DFT (PBEsol) run on GeSi9 in R3m, neutral Ge vacancy, 40-atom cell finished: calculated energy gap between occupied and unoccupied states = 0.000 eV
PBEsol+D3(BJ) run on As5 Ga6 P1 in P3m1, V_As^0 center (site 3 of 5), 36-site supercell finished: calculated energy gap between occupied and unoccupied states = 0.000 eV
MACE-MPA-0 (machine-learned potential) run on Mn2PtNi5 intermetallic in P4/mmm, V_Pt^0 center, 32-atom supercell, elemental reference states finished: E_form = 2.19 eV
WC run on fcc Al, (001) facet, 6.0 Å slab (remark: doubtful: it includes the strain energy of another functional's geometry) finished: surface energy = 1.05 J m⁻² [experiment: Al (Fm-3m): mean surface energy 1.14 J/m² (at 23-32% of melting temperature, possibly oxidized surface, void annealing)]